Calculated properties

Compound	Case	Method	Remark	Lowest segregation energy E<sub>seg</sub>,min with respect to the most stable solute site in bulk Mo (negative if bound) [eV]
Ti at the Σ7 (321)[-111] symmetric tilt grain boundary in bcc Mo	1.08 solute atoms per nm²	PBEsol	the same calculation in r2SCAN missed its lab check; the solute's site lies off the boundary plane	0.04